First-principles data

[r²SCAN+rVV10] α-cristobalite SiO2(101) with 4.9 single silanols per nm², band of the Mo-H stretch of MoH bonded to three Cl and O (one mode per cell) at the reacting site after the step O-MoCl4* + SiH4 → O-MoHCl3* + SiH3Cl (earlier: MoCl5 binds at O-H and loses Cl as HCl), 1.6 nm² cell (remark: the product may have lower forms): mean bond distance of the stretching bonds = 1.663 Å
[PBEsol on HSE06 geometries] ferroelectric orthorhombic HfO₂, Al_Hf-Al_Hf, charge -1, spin 1/2, about C1 symmetry, nucleus: O with 1 Al at 2.03 Å, 2 Hf at 2.05 to 2.16 Å and 1 O at 2.23 Å, 2.23 Å from the atom with the most spin (remark: this charge is never the stable one; the electron may be partly the host's own): ¹⁷O Fermi contact term = -47.1 MHz, ¹⁷O anisotropic HFCC A_aniso (A∥ = A_iso + 2A_aniso) = -43.6 MHz, oxygen-17 quadrupole coupling constant (QCC) = -3.36 MHz, Voronoi atomic spin population ρ = 0.277 electrons
[DFT-r2SCAN] an Al vacancy near the interface of pseudomorphic Al0.5Ga0.5N on GaN(0001), 1.6 Å into the Al0.5Ga0.5N from interface 1, the Ga face, (0001), of GaN against Al0.5Ga0.5N, at a site bonded to 4 N, Fermi level at the VBM of GaN, against fcc Al (remark: one site in one model; a broken-symmetry spin state; not checked against measurements): E_f (q = +1) = 9.28 eV
[HSE06//r²SCAN+rVV10] hydroxylated α-Al2O3(1-102), with 4.1 terminal OH and 4.1 bridging OH per nm², after replacing 5.8 OH per nm² by Cl, surface unit cell of 1.22 nm² (remark: a rebuilt layer, which a real surface needn't reach; the starting surface has a lower form): HOMO level of the slab's upper half relative to vacuum = -8.76 eV, CBM of the slab's upper half vs. vacuum = -2.42 eV
[G0W0@ωB97X-D3(BJ)//ωB97X-D3(BJ)] gaseous SiBr(OMe), name: bromo(methoxo)silicon (remark: not checked against measurements): negative of the energy of occupied level 7 relative to vacuum, counted from the highest, degenerate levels grouped = 23.3 eV, negative of the energy of occupied level 8 relative to vacuum, counted from the highest, degenerate levels grouped = 23.8 eV, negative of the energy of occupied level 9 relative to vacuum, counted from the highest, degenerate levels grouped = 31.9 eV
[rev-vdW-DF2] pristine Ru(0001), band of the symmetric Ru-N stretch of N bonded to two C and two Ru (mixed with the Ru-C stretch of CH2 bonded to N and Ru; one mode per cell) at the reacting site after the step NMe2* → MeN=CH2* + H* (earlier: NMe2 is adsorbed alone), 1.0 nm² supercell (remark: not checked against measurements; the product may have lower forms): integrated IR absorption intensity per cell, polarised along the surface normal = 0.1 km/mol
[DFT-r2SCAN] MgZnO₂ (Pmc21) with Zr replacing 12.5% of the Zn atoms, i.e. 2.6×10²¹ Zr atoms per cm³, long-range-ordered alloy, regularly spaced neutral dopants, constrained to the pristine r2SCAN cell, no SO coupling (remark: not checked against measurements; the host is distorted throughout the cell; the conduction band edge is ill-defined): change in energy on doping of the lowest level arising from the conduction band edge splitting = -1.354 eV, lowest-sublevel spectral weight of the split conduction band minimum (CBM) = 34 %, energy shift on doping of the second-lowest component of the split conduction band minimum = 1.294 eV, spectral weight of the second-lowest level of the split conduction band edge = 45 %
[DFT-r2SCAN] polar orthorhombic (Pca21) Hf0.5Zr0.5O2 with Er on 6.25% of the cation sites and compensating vacancies on 1.56% of the O sites, (001) film at 0% biaxial strain, one quasi-random Hf15Zr15Er2O63 cell, uniform polarization reversal through the tetragonal structure (remark: not checked against measurements): barrier height for polarization switching = 50.0 meV per formula unit, relative energy of the reversed state (initial state = 0, dopants not redistributed) = 14.5 meV per formula unit, switched charge density along c divided by two (P_s) = 47.2 μC cm⁻²
[DFT-r2SCAN] wurtzite GaN [P63mc], Mn on Ga's site next to interstitial Be, charge +1, Cs symmetry: average distance between the defect Be atom and 3 neighboring N atoms = 1.683 Å, total spin moment m_spin = 5 Bohr magnetons
[DFT (LDA)] Zn,W co-doped antipolar orthorhombic Pbca Hf₀.₅Zr₀.₅O₂ with 6.25% Zn and 6.25% W on the cation sites, zero pressure, one Hf₁₄Zr₁₄Zn₂W₂O₆₄ SQS (remark: not checked against measurements): minimum pseudocubic lattice parameter = 4.948 Å, median of the three pseudocubic lattice parameters = 5.005 Å, longest pseudocubic lattice constant = 5.172 Å
[DFT-HSE06] zinc-blende GaAs [F-43m], Mg on Ga's site next to Si on Ga's site, in its lowest form at each charge: relaxation volume in charge state 0 = 3.2 Å3, lowest (most negative or least positive) strain derivative of the formation energy among defect orientations, (001) biaxial tension, q = 0 = -24 meV/%, (dE_f/dε_∥)_max over orientations, (001) biaxial strain, tension positive, q = 0 = -13 meV/%, strain derivative of the defect formation energy for uniaxial stress along [110] (tensile strain positive), charge state 0, minimum over defect orientations = -14 meV/%, strain derivative of the defect formation energy for uniaxial stress along [110] (tensile strain positive), charge state 0, maximum over defect orientations = -5 meV/%
[DD-PBE0 on r²SCAN geometries] amorphous Ta₂O₅ with one added Co atom, total charge +3, E_F halfway between the band edges, sample mean over cells with the metal at each cell's lowest-energy site (remark: not checked against measurements; a learned potential made the glass): formation energy with μ_Co set to the energy of an isolated Co atom = -4.23 eV
[HSE06 on r²SCAN geometries] SiC [F-43m], Ni_Si substitutional defect at a 90° Shockley partial with C core, Burgers vector 1/6⟨112⟩, line along ⟨110⟩, glide plane (111), core structure: glide set, with the double-period reconstruction, one defect per 12.3 Å of line (remark: the same calculation in r2SCAN missed its lab check in Si): dislocation binding energy with the Fermi level at the middle of the band gap, positive if attractive, defect charge -1 in the bulk and 0 at the dislocation core = 1.31 eV, defect–dislocation binding energy for q = 0, positive for attraction = 1.51 eV, defect–dislocation binding energy for q = -1, positive for attraction = 1.26 eV
[LAK with a full core hole on r²SCAN geometries] Ga-Zn-O in the amorphous phase (Ga:Zn at. ratio 1:5), O atom (of a hydroxyl; neighbours Zn at 2.02 Å (which has 4 O), Zn at 2.06 Å (5 O), Zn at 2.06 Å (4 O); H at 0.975 Å; 0.97 Å from the defect) at interstitial H (charge +1; as a hydroxyl; nearest metals Zn at 2.4 Å, Zn at 2.4 Å, Zn at 2.5 Å, Zn at 2.6 Å and Zn at 2.8 Å), 1 eV broadening, energies calibrated against the measured ZnO peak (remark: not checked against measurements; a learned potential made the glass; includes a lasting rearrangement of the glass): O K-edge XAS peak cross-section (1st of 3 peaks) = 1.31 Mb, O K-edge XANES peak height (absolute cross section, 2nd of 3 peaks) = 1.27 Mb, absolute height of the 3rd of 3 oxygen K-edge absorption peaks = 0.41 Mb
[ωB97M-V/SMD//B3LYP-D4] intermediate of the AlCl₂(H₂O)-NH₂ + HF reaction (AlN cluster model, Al–N cleavage, in water), 3 further explicit waters, etchant at 1 mol/L, a path on which the metal first binds the new group; at this point: with the bond whole and a new group other than water on the metal: Wiberg bond order (WBO) of the aluminum–nitrogen bond to the leaving group = 0.36, IAO atomic charge at the Al centre = 1.24 e, leaving N atom charge (IAO) = -0.80 e, WBI(Al–F, new bond) = 0.43
[HISS] interface between Si₄O₅N₂ and Si(001), Si dangling bond (backed by three Si, a centre of the Pb family) near the interface, 0.9 Å into the Si from interface 1, total charge -1, reaction: Si-H → bare Si + H in a nearby bond (remark: one path at one site in one model; an end point may not be fully relaxed; more than one step, with one saddle converged; the path dips below its end; the products have a lower arrangement; the same calculation in HSE06 missed its lab check): E_TS − E_FS = 0.39 eV
[PBEsol on r²SCAN geometries] AlNi [Pm-3m], La in solid solution, rich limits from the elemental reference phases or the onset of spontaneous vacancy formation, neglecting secondary compound phases (remark: the same calculation in r2SCAN missed its lab check; may not be converged with the cell's size; this route is in doubt): Q (V_Ni mechanism, equilibrium, Ni-rich, from the most stable site) = 5.79 eV, equilibrium activation energy Q for diffusion via Ni vacancies in the Al-rich limit, measured from its lowest-energy site = 2.44 eV
[HSE06 (partly with r²SCAN force constants) + T-matrix and Boltzmann transport] corundum-type Ga₂O₃, Cl_O, +1 charge state, 1 × 10²⁰ defects per cm³, excluding scattering by free carriers, isotropic average (remark: the same calculation in r2SCAN missed its lab check on dopants that give free carriers): κ_lat at 300 K with the defects modeled as pure mass disorder = 14.6 W/(m·K)
[PBEsol on HSE06 geometries] monoclinic ZrO₂ [P2₁/c], Ti_Zr-Si_Zr, charge -1, spin 1/2, about C1 symmetry, nucleus: O with 1 Si at 1.65 Å, 1 Ti at 2.03 Å and 1 Zr at 2.10 Å, 2.03 Å from the atom with the most spin: ¹⁷O Fermi contact term = 3.33 MHz, ¹⁷O anisotropic HFCC A_aniso (A∥ = A_iso + 2A_aniso) = -0.82 MHz, oxygen-17 quadrupole coupling constant (QCC) = 1.80 MHz, Voronoi atomic spin population ρ = 0.007 electrons
[r²SCAN+rVV10] single Al adatom at an A-type step on Al(111) with Sb in every other edge site (remark: the adatom is metastable, as it's lower once it enters or rearranges the surface; the added element's arrangement is assumed): first-neighbor distance to Al at the foot of the step = 2.71 Å, absolute Hirshfeld spin moment at the foot of the step = 0.00 Bohr magnetons
[r²SCAN-D4/SMD//B3LYP-D4] aqueous oxidation of the Si-C bond in Si(OH)F₂-CH₂SiH₃, a cluster model of SiC or SiCO, by H₂SO₅, stepwise oxidation by 1 molar preassociated etchant with 3 added explicit waters (remark: this method missed its lab check; in ωB97M-V/SMD it lies below a neighboring minimum, so is no barrier from that side): Gibbs free energy difference ΔG at 25 °C of transition state 1 (Si-O formation accompanied by H transfer) with respect to the sum of the isolated reactants = 57.6 kJ mol⁻¹
[r²SCAN with HSE06 band edges] orthorhombic perovskite ZrPbO₃ [Pbam], Zn_Pb, site 4g (4 × O at mean 2.50 Å), optimal growth conditions for the defect, Δμ(Zn) = -2.18 eV and Δμ(Pb) = -1.39 eV referenced to the elements (remark: not checked against measurements): formation energy at the VBM for charge state 0 = 1.29 eV, formation energy at the VBM for charge state -1 = 4.71 eV, formation energy at the VBM for charge state -2 = 7.76 eV, formation energy for E_F in the middle of the band gap = 1.29 eV
[RPBE on r²SCAN geometries] an extra Au atom in amorphous TaB2, relaxed from the largest voids, mean over sites (remark: not checked against measurements; a learned potential made the glass): solution energy relative to bulk Au = 2.04 eV
[RPBE//rev-vdW-DF2] Si₂Cl₆* dissociation to 2 SiCl₃* on NiSi(111) (mixed Ni/Si termination) with a CO coverage of 6.9 nm⁻², 1.16 nm² surface supercell (remark: the surface itself rearranges; only an estimate, as no saddle converged): E_TS relative to the gas-phase reactant = 4.60 eV